Simulation summary

Crystal & Method & Remark & k$_{hop}$,2 per path, second-easiest direction (T = 25 °C) [s⁻¹] & k$_{hop}$,2 per path, second-easiest direction (T = 100 °C) [s⁻¹] & k$_{hop}$,2 per path, second-easiest direction (T = 250 °C) [s⁻¹] & k$_{hop}$,2 per path, second-easiest direction (T = 400 °C) [s⁻¹] \\
\hline
single Mg atom adsorbed on Rh(110) & transition-state theory on r2SCAN+rVV10 with PBEsol's prefactor & this method missed its lab check on barriers; the slab's magnetism may be an artefact & 2.6e-07 & 0.0019 & 49 & 14000 \\